LaAsTe(001) (Pnma)/NaCl(110) (Fm$\bar{3}$m) interface; r²SCAN+rVV10 with HSE06 band edges; valence-band offset (film minus the substrate): 4.20 eV; conduction-band offset (film minus the substrate): -2.03 eV
Ta$_2$N(10$\bar{1}$0) (P$\bar{3}$1m)/BaS(100) (Fm$\bar{3}$m) junction; r²SCAN+rVV10; closest atomic contact across the interface: 2.50 Å; interface dipole (ID): 2.25 eV